{"compound": "PtVMo2Se8", "space_group": "P2/m, monoclinic", "system": "at p = 2 GPa", "method": "rev-vdW-DF2", "volume [Å³ per atom]": 20}
{"compound": "NiBa4", "space_group": "Fdd2, orthorhombic", "system": "under biaxial strain of +1% in the (001) plane", "method": "GAM", "density of states within about 0.2 eV of the Fermi level [states/eV per atom]": 0.944, "energy relative to the unstrained cell [meV/atom]": 0.503, "mean in-plane stress, positive in tension [GPa]": 0.240}
{"compound": "CuGaTe2 (copper gallium telluride)", "space_group": "P-4m2, tetragonal", "method": "HSE06", "theoretical band gap [eV]": 0.7, "observed": "CuGaTe2 (chalcopyrite, I-42d): band gap 1.23 eV"}
{"compound": "C8H7SbO2", "space_group": "P21", "method": "HSE06+D3", "theoretical band gap [eV]": 3.3}
{"compound": "Au3Cu5Co2Fe2", "space_group": "Cm, monoclinic", "method": "PBEsol", "energy of formation [eV per atom]": 0.1}
{"compound": "PbGe2Si5", "space_group": "Pmm2, orthorhombic", "system": "at p = 4 GPa", "method": "r²SCAN+rVV10", "remark": "doubtful: the k-mesh, or the interpolation on it, may be too coarse", "refractive index at 589 nm": 4.692}
{"compound": "SrS3 (strontium trisulfide)", "space_group": "Aea2, orthorhombic", "system": "under biaxial strain of +1.2% in the (001) plane", "method": "r2SCAN", "remark": "doubtful: two programs disagree under PBEsol", "mean electron mass [electron masses]": 0.89}
{"compound": "wolframite-type indium niobate", "system": "[010] axis strained uniaxially by +1.5%", "method": "LDA", "remark": "doubtful", "mean electron mass [electron masses]": 1.09}